DFT results

Crystal	Symmetry	Case	Method	Remark	Result
CaCl2O2Ti	Pmm2, orthorhombic	-	PBE+D3(BJ)	doubtful	mh* (harmonic average over directions) 1.825 m₀
Mg5S3Se2	R3m, rhombohedral	-	r²SCAN+rVV10	-	mh* (harmonic average over directions) 0.763 m₀
CuFeZr2O6	R3	-	GGA-PBE	doubtful: the gap is so narrow that the bands may be inverted	mh* (harmonic average over directions) 6.316 m₀
YAl5N6	P3m1	-	LDA	-	mh* (harmonic average over directions) 0.919 m₀
CsGeI2Br	C2	-	LDA	-	mh* (harmonic average over directions) 0.373 m₀
GeK2O4Pb	C2, monoclinic	-	GGA-PBEsol	doubtful	mh* (harmonic average over directions) 3.980 m₀
scheelite-type GeHfO4	-	(001) in-plane biaxial strain of +3%	GGA-PBEsol	doubtful	mh* (harmonic average over directions) 0.879 m₀; E(ε) − E(0) 26.16 meV per atom
InAl5Sb6	P31m	-2.4% biaxial strain in the (10-10) plane	GLLB-SC	-	mh* (harmonic average over directions) 0.240 m₀